calcium chloride (CaCl$_{2}$) in R-3m, rhombohedral / HSE06 / calculated direct gap E$_{g}$^dir 6.89 eV; vs measured: CaCl2 (Pnnm): band gap = 10.5 eV (single crystal, XPS and quantum yield)
magnesium fluoride (MgF$_{2}$) in I4$_{1}$/amd, tetragonal / r2SCAN+rVV10 / lowest zone-center optical phonon frequency 153 cm⁻¹ / ω$_{max}$(Γ) with LO–TO splitting 642 cm⁻¹
Ca$_{5}$P$_{8}$ in C2/m, monoclinic / r2SCAN+rVV10 (remark: without LO-TO splitting) / top zone-centre optical mode 469 cm⁻¹
PbCa in Pm-3m, cubic / r2SCAN, for the best-conducting or the mean polarisation / first plasmon energy E$_{p}$ (best-conducting or mean polarisation) 11.99 eV
InCu$_{2}$Ho in Fm-3m, cubic / r²SCAN (remark: 4f moments left out) / net magnetization 0.00 μ_B/atom
KYHgTe3 in Cmcm, gap: own, wavelength: 2000, thickness: 500 / r2SCAN+rVV10 / Δn(2000 nm) 0.229
SnYSbO$_{6}$ in Pna2$_{1}$, orthorhombic / HSE06 / calculated direct gap E$_{g}$^dir 4.34 eV / bandgap calculated with spin–orbit coupling (SOC) 4.34 eV / crystal density 6.40 g/cc / energy relative to the most stable decomposition products 6 meV atom⁻¹
Pd$_{3}$Si in I4/mcm, tetragonal / r²SCAN / net magnetization 0.00 μ_B/atom
thulium aluminum borate (TmAl$_{3}$(BO$_{3}$)$_{4}$) in R32, rhombohedral / r²SCAN / enthalpy of formation -3.09 eV per atom
TaKSiO$_{5}$ in Cm, monoclinic / at 0 K, r2SCAN / largest clamped electro-optic coefficient 38.42 pm/V / maximum clamped electro-optic figure of merit n³r 258.9 pm/V / largest clamped electro-optic figure of merit n³r/ε with ε along the field 10.89 pm/V
CsSb$_{2}$ClF$_{6}$ in Imm2, orthorhombic / r2SCAN+rVV10 (remark: without LO-TO splitting) / top zone-centre optical mode 541 cm⁻¹
Zr4SnC3 in R-3m / r²SCAN / enthalpy of formation -0.94 eV per atom
copper(I) iodide (CuI) in P6$_{3}$/mmc, hexagonal / r2SCAN, averaged at 300 K / average hole effective mass 2.13 mₑ; vs measured: CuI (γ, F-43m): hole mass = 1.4 m_e
UMoB4 in P6/mmm / PBEsol, harmonic / PBEsol frequency of the lowest zone-center optical mode (imaginary given as negative) 154 cm⁻¹ / ω$_{max}$(Γ) (PBEsol, no NAC) 817 cm⁻¹ / min ω$_{ph}$(q) over cell-doubling q (PBEsol, < 0 if imaginary) 80 cm⁻¹ / PBEsol frequency of the most unstable phonon mode (negative, or 0 if no mode is unstable) 0 cm⁻¹ / maximum lattice vibrational frequency at the PBEsol level 861 cm⁻¹ / mean vibrational frequency calculated with the PBEsol functional 464 cm⁻¹
Sc$_{2}$Y$_{2}$Ge$_{2}$C in I4/mmm, tetragonal / PBEsol / enthalpy of formation -0.93 eV per atom
W$_{3}$KSe$_{9}$ in P1, triclinic / r2SCAN+rVV10 / net magnetization 0.00 μ_B/atom
SnTlF$_{3}$ in P4/nmm, tetragonal / r2SCAN+rVV10 / average volume per atom 18.6 Å³ per atom
rhombohedral perovskite CuLaO$_{3}$ / r²SCAN / enthalpy of formation -2.27 eV per atom
demicheleite-(Cl) (BiSCl) in Pnma / a fit to the RPA's screening (on r2SCAN's bands) / range-separation parameter 1.23 Å⁻¹
SnCaSiS$_{4}$ in Pnma, orthorhombic, gap: HSE06, wavelength: 589, thickness: 500 / an independent-particle absorption spectrum (r2SCAN, shifted to HSE06's gap) / calculated energy of the absorption threshold above the fundamental gap 0.19 eV / optical constant n at 589 nm 2.52 / Δn(589 nm) 0.043
Ag$_{2}$KSbS$_{4}$ in I-42m, tetragonal / r2SCAN+rVV10 / DOS effective mass of electrons m$_{de}$ 0.26 mₑ / lightest principal electron mass 0.26 mₑ / electron effective mass in the heaviest direction 0.32 mₑ / energy separation to the next conduction band at the CBM 2.14 eV / m*$_{DOS}$,h 0.59 mₑ / smallest principal effective mass of holes 0.49 mₑ
zinc orthoperiodate (Zn$_{5}$I$_{2}$O$_{12}$) in R-3, rhombohedral / r²SCAN / mean linear thermal expansion coefficient at 300 K within the full quasi-harmonic approximation (r2SCAN) 10.5 ×10⁻⁶ K⁻¹ / fraction of the positive contribution to thermal expansion canceled by modes with negative Grüneisen parameters at 300 K (r2SCAN) 0.0 % / absolute difference between the r2SCAN mean linear thermal expansion coefficient at 300 K and 17 × 10⁻⁶/K 7.2 ×10⁻⁶ K⁻¹
alpha-zirconium nitride chloride in Pmmn, orthorhombic / HSE06+D3 / enthalpy of formation -2.00 eV per atom
AlAcSrO$_{4}$ in I4mm, tetragonal / PBEsol / enthalpy of formation -3.21 eV per atom
BaOs4Sb12 in Im-3 / a learned potential, quasi-harmonic to first order, on a structure that the potential relaxed and DFT didn't / mean linear thermal expansivity at 300 K calculated with a machine-learned force field (MLFF) 7.5 ×10⁻⁶ K⁻¹ / linear thermal expansivity α averaged over 300–1000 K with a machine-learned force field 7.8 ×10⁻⁶ K⁻¹ / MLIP-predicted mode-averaged Gruneisen parameter at T = 300 K 1.48 / (∂P/∂T)_V at 300 K from a machine-learned interatomic potential 2.45 MPa/K / a-axis CTE at 300 K (MLIP) 7.5 ×10⁻⁶ K⁻¹ / b-axis CTE at 300 K (ML potential) 7.5 ×10⁻⁶ K⁻¹
SnPbS$_{2}$ in Pmc2$_{1}$, orthorhombic / r2SCAN+rVV10 / DOS effective mass of electrons m$_{de}$ 0.40 mₑ / lightest principal electron mass 0.19 mₑ / electron effective mass in the heaviest direction 0.43 mₑ / energy separation to the next conduction band at the CBM 0.98 eV / m*$_{DOS}$,h 0.67 mₑ / smallest principal effective mass of holes 0.35 mₑ
AlAuSe$_{2}$ in P-4m2, tetragonal / r2SCAN+rVV10 / crystal density 6.62 g/cc / E$_{coh}$ per atom 3.74 eV per atom
Tl$_{2}$AcSr in Fm-3m, cubic / anisotropic Eliashberg theory in PBEsol / superconducting critical temperature T$_{c}$ (anisotropic Migdal–Eliashberg) 2.2 K
Mo$_{6}$NaS$_{8}$ in R-3, rhombohedral / r2SCAN, from the Fermi surface / average plasma frequency 1.79 eV
BaSmO(BO3) in No. 187 / r²SCAN / electronic contribution to the dielectric constant 3.48 / lowest zone-center optical phonon frequency 96 cm⁻¹ / ω$_{max}$(Γ) with LO–TO splitting 1385 cm⁻¹ / mean infrared-active phonon frequency 131 cm⁻¹
SrLiN in P4$_{2}$/mmc, tetragonal / r2SCAN+rVV10 (remark: without LO-TO splitting) / top zone-centre optical mode 619 cm⁻¹
Tl2CoFeO6 in No. 146 / r2SCAN+U / m$_{e}$* 0.34 mₑ